First-principles data

| crystal | symmetry | functional | remark | absolute spin polarisation at the Fermi level [%] |
|---|---|---|---|---|
| GdCu$_{2}$ | No. 74 | DFT-r2SCAN | the magnetic order is undecided | 4 |